First-principles data

Within HISS, a Na atom occupying a Ba lattice site (NaBa) (9-fold site) in Ba$_4$Zr$_3$O$_{10}$ (I4/mmm, tetragonal) (substitution level 1/8) is found to have a calculated largest spacing between adjacent energy levels near the Fermi level of 5.265 eV, a calculated ε(lowest unoccupied) − ε(highest occupied) of 0.000 eV, a net spin magnetic moment per cell of 1 μB and a largest local spin magnetic moment μ$_{spin}$ of 0.165 μB.

Sc5AlN6 (Pmmm) was studied in HSE12s, where its calculated largest spacing between adjacent energy levels near the Fermi level equals 1.327 eV and its calculated ε(lowest unoccupied) − ε(highest occupied) equals 1.327 eV.